DFT results

We ran PET-OMat-S (machine-learned potential) on ScNi2Si (P63/mmc, #194) (remark: without LO-TO splitting) and found that its top zone-centre optical mode is 354 cm^-1.